Within HSE06, tetragonal Ba$_2$Sr$_2$Se$_3$Te in I4/mmm is found to have a V/N of 35.7 Å3/atom.
the cubic ZrAg$_2$In(110) surface in Fm$\bar{3}$m (7.1 Å film) was studied in BEEF-vdW, where its computed energy gap equals 0.00 eV.
Within r²SCAN, a neutral In vacancy defect (site 3 of 3) in trigonal Au$_7$In$_6$Sb$_2$ in P$\bar{3}$m1 (45-atom cell, from the pure elements) is found to have a defect formation enthalpy ΔH$_f$ of 0.98 eV.
the hexagonal Ag$_3$Zn$_3$In(0001) surface in P6$_3$/m (7.0 Å film) was studied in HSE12s, where its E$_{vac}$ − E$_F$ equals 4.41 eV.
Within HSE06, a Pd atom occupying a Rh lattice site in tetragonal CaMg$_8$Rh$_4$ in I4/mmm (25% Pd) (remark: doubtful: the average over energy may be far from the value at the Fermi level itself, and can even change the other way) is found to have a D(E) averaged from about 0.4 eV below to about 0.4 eV above E$_F$ of 0.327 states/eV per atom.
tetragonal Hf$_8$NiGe$_3$ in P422 was studied in MACE-MPA-0 (machine-learned potential), where its K$_0$ equals 139 GPa.
Within MACE-MPA-0 (machine-learned potential), trigonal Pd$_2$Ga$_2$Cd in P$\bar{3}$m1 is found to have a V/N of 18.3 Å3/atom.
Within OFR2, orthorhombic PtAu$_3$ in Pmm2 is found to have a D(E) averaged from about 0.4 eV below to about 0.4 eV above E$_F$ of 0.443 states/eV per atom.
the rhombohedral V$_6$Au(10$\bar{1}$0) surface in R$\bar{3}$ (16.1 Å film) was studied in AM05, where its D(E) averaged from about 0.2 eV below to about 0.2 eV above E$_F$ equals 1.095 states/eV per atom.
A Fe atom occupying a Ru lattice site in tetragonal Ru$_2$AlSi in P4/mmm (1 in 16) was studied in PBEsol, where its D(E) averaged from about 0.4 eV below to about 0.4 eV above E$_F$ equals 0.480 states/eV per atom.
Within PET-OMAD-S (machine-learned potential), neutral interstitial H in rhombohedral Sn$_5$Si$_2$Ge$_7$ in R3m (42-atom cell, from the pure elements) is found to have a defect formation enthalpy ΔH$_f$ of 0.93 eV.
Within r²SCAN, AgAsO2 in C2 is found to have a V/N of 16.6 Å3/atom.